First-principles data

- B for Si in plane 5 (site 2, with 4 Si as neighbours) at a contact of amorphous Ti0.50Si0.50 on Si, sample 5: a tunnelling model on r2SCAN (VASP, relaxed) log₁₀(ρ$_c$ in Ω·cm²) -9.37